Simulation summary

Q: What does r²SCAN+rVV10 on rev-vdW-DF2 geometries give for an ordered monolayer of the thiol C4H10S (R-SH → RS* + ½ H2, R = butyl) on bare RuAl(110) (5.32 molecules per nm², 2 per cell) (remark: not checked against measurements; r2SCAN+rVV10's magnetism here may be an artefact)?
A: The reaction energy per molecule (from the uncoated surface and the gas, negative if favourable) is -2.36 eV and the work function of the uncoated surface is 4.81 eV.

Task: estimate the optB88-vdW on rev-vdW-DF2 geometries result for an ordered monolayer of the phosphonic acid C4H11O3P (R-PO(OH)2 → RPO3H* + ½ H2, R = butyl) on bare Al(111) (3.63 molecules per nm², 1 per cell) (remark: not checked against measurements; a thicker slab binds a little more weakly).
Answer: reaction energy per molecule (from the uncoated surface and the gas, negative if favourable) -3.05 eV

Task: estimate the rev-vdW-DF2 result for an ordered monolayer of the alcohol C12H26O (R-OH → RO* + H*, R = dodecyl, H* on a surface anion) on uncovered (10-10) surface of hexagonal wurtzite-type ZnO (3.98 molecules per nm², 2 per cell) (remark: not checked against measurements; protons moved, so the layer isn't quite the equation's product).
Answer: reaction energy per molecule (from the uncoated surface and the gas, negative if favourable) -2.31 eV and reaction energy per area (from the uncoated surface and the gas, negative if favourable) -9.2 eV/nm²

Q: What does rev-vdW-DF2 give for an ordered monolayer of the sulfonic acid C12H26O3S (R-SO3H → RSO3* + H*, R = dodecyl, H* on a surface anion) on (001) face of bare monoclinic ZrO$_2$ (3.73 molecules per nm², 1 per cell) (remark: not checked against measurements; the surface may rebuild to a lower form)?
A: The reaction energy per molecule (from the uncoated surface and the gas, negative if favourable) is -3.65 eV and the reaction energy per area (from the uncoated surface and the gas, negative if favourable) is -13.6 eV/nm².